Computed values

Pca2_1 ZrO2 (010) slab in vacuum (6 cation layers), bare slab, polar direction along c by one-shot HSE06 on r²SCAN+rVV10 orbitals and geometries (remark: not checked against measurements; the k-mesh can miss a band edge) → mean ionization potential (IP) of the top and bottom surfaces 8.12 eV, electron affinity averaged over both surfaces 2.85 eV, calculated energy gap (counting any surface states) 5.27 eV
substrate-free HfO2 film 6 cation layers thick, cut parallel to the (001) plane of the tetragonal P42/nmc crystal, Miller indices referred to a 3.6 × 3.6 × 5.2 Å cell, 2 HF adsorbed per 25 Å² surface cell on each side by HSE06 on r²SCAN+rVV10 geometries (remark: this method missed its lab check; it may have no barrier to the lower form; sensitive to the arrangement of H; only metastable; the k-mesh can miss a band edge) → mean bulk-based ionization potential (IP) of the top and bottom surfaces 8.68 eV
a free-standing (010) film of 5 cation layers cut from monoclinic (P21/c) Hf0.5Zr0.5O2, Hf and Zr in alternate planes, bare by one-shot HSE06 on r²SCAN+rVV10 orbitals and geometries (remark: this method missed its lab check; it may have no barrier to the lower form; only metastable; the k-mesh can miss a band edge) → IP (bulk VBM, higher-vacuum-level side) 8.89 eV, IP (bulk VBM, lower-vacuum-level side) 8.71 eV